Simulation summary

surface reaction cyclo[CH2CH2CH2CHCH](ads) → cyclo[CH2CH2CHCHCH](ads) + H(ads) on Ti5Si3(0001) with mixed Si/Ti termination; rev-vdW-DF2 (remark: not checked against measurements; the program warned about an electronic state); ΔE_rxn (species adsorbed separately) -0.85 eV
bare monoclinic-phase HfO2 (-111) substrate, surface Hf atom (bonded to 6 O, and to F of the adsorbate; 1.3 Å below the adsorbate-free surface's top heavy atom; one of 2 alike) beside intact adsorbed BF3, coverage 0.76 per nm²; r2SCAN ΔSCF on r2SCAN+rVV10 geometries (remark: its lab check passed, but had no case like this; its calibration, in a metal, may not carry over; less sure for a transition metal in a compound); Hf 4f7/2 binding energy (referenced to the vacuum level of the adsorbate-free surface, calibrated to one measured line) 21.81 eV
substrate-free TiO2 film (tetragonal rutile, P42/mnm) with (110) orientation and 6 layers of cations, 2×1 cell, bare, doped with 2 Sm for Ti and 1 O vacancy per 38 Å² cell, dopants in the outermost cation layer; r2SCAN+rVV10 (remark: not checked against measurements; includes a lasting rearrangement of the host); avg. effective CN of Sm 6.2; ⟨d_bond⟩ of Sm 2.330 angstrom; average net Bader charge per Sm atom 2.13 e; minimum distance between samarium atoms 3.19 angstrom; minimum distance between Sm and the oxygen vacancy 1.49 angstrom; mean bond-vector change far from the dopant atoms 0.03 angstrom
hydroxylated wurtzite ZnO(0001), with 5.6 bridging OH per nm², surface Zn atom (bonded to 3 O, and to N of the adsorbate; 1.2 Å below the adsorbate-free surface's top heavy atom) beside the adsorbed product of the step O-SnMe(NMe2)2* + H2O → O-SnMe(NMe2)(OH)* + HNMe2 (earlier: SnMe(NMe2)3 binds at O-H and loses NMe2 as HNMe2), coverage 0.92 per nm²; r2SCAN+rVV10 (remark: the slab has an unscreened polarization field; the product may have lower forms); d_min(Zn–O) 1.97 angstrom; longest Zn–O bond length 1.99 angstrom; surface–adsorbate Zn–N bond length 2.06 angstrom
slab of Pca2_1 Hf0.5Zr0.5O2(111) in contact on both sides with the (111) surface of short-circuited iridium electrodes, 6 cation planes thick, ordered alloy, fcc Ir strained to fit the film, abrupt single-domain model, polarization counted from cubic fluorite, with 1/2 H added for each outermost cation at its top interface, at the bottom electrode; PBEsol on r2SCAN+rVV10 geometries (remark: the same calculation in r2SCAN+rVV10 missed its lab check; includes any change in the interface's bonding); switching-induced shift of the electron injection barrier (P away from minus toward the electrode) -0.17 eV
non-crystalline In-Zn oxide of metal composition In:Zn = 1:5, Zn atom (neighbours O at 1.92, 1.94 and 2.14 Å; H at 1.62 Å; nearest metal Zn at 2.66 Å; 1.62 Å from the defect) at interstitial H (charge -1; as H on metal; nearest metals Zn at 1.6 Å, Zn at 1.9 Å, Zn at 2.1 Å, Zn at 3.0 Å and Zn at 3.1 Å); r2SCAN ΔSCF (remark: not checked against measurements; a learned potential made the glass; usually not the lowest form at this charge; without the cell's charged background, about 0.2 eV higher per unit of positive charge); Zn 2p core-level shift (CLS) from the mean Zn binding energy in the pristine film 0.21 eV
w-aluminum nitride, S–S defect pair (S_N–S_N), charge -1, spin 1/2, about Cs symmetry, nucleus: Al with 4 N at 1.88 to 1.91 Å, 3.27 Å from the atom with the most spin; HSE (remark: the isotropic part lacks core polarization); ²⁷Al isotropic hyperfine coupling constant 36.4 MHz; ²⁷Al anisotropic hyperfine constant b (A∥ = a + 2b) 1.44 MHz
β-silicon nitride, vacancy–P defect pair (V_N–P_Si), on the N site with 3 Si neighbours at a mean 1.74 Å, net spin 1 μB at charge -1 and 0 μB at charge -2; r²SCAN (remark: one charge is never the lowest (negative U); such values missed their lab check); structural relaxation energy of the q = -1 state from the atomic positions of the q = -2 state 1.36 eV; S (q = -1, from the q = -2 geometry) 24; effective phonon energy at charge -1, -1/-2 configuration coordinate 52 meV; structural relaxation energy of the q = -2 state from the atomic positions of the q = -1 state 1.28 eV; S (q = -2, from the q = -1 geometry) 26; effective phonon energy at charge -2, -1/-2 configuration coordinate 44 meV